trigonal Na2BaMgN2O8 (P-3, no. 147) was studied in r2SCAN+rVV10 (remark: doubtful), where its hole mass (harmonic mean over directions) equals 2.379 m_e.

Within DFT-PBE, orthorhombic ZrTiW2N2 (Amm2, no. 38) (remark: doubtful: the cell's symmetry or starting geometry may have kept it from a lower structure) is found to have a formation energy of -0.65 eV/atom.